Calculated properties

reaction Pt(CH3)3(Cp)* + O* → Pt(cyclo[CCHCHCHCH])(CH3)3* + OH* on Pt(111) by harmonic transition-state theory on rev-vdW-DF2 (remark: this method missed its lab check on barriers; an adsorbate's ring lies on the surface, and has nearly left its metal; a pose with a barely broken bond is lower) -> log₁₀(k_−1/s⁻¹), reverse step, per site with θ = 1 for each reacting adsorbate, T = 300 °C -7.0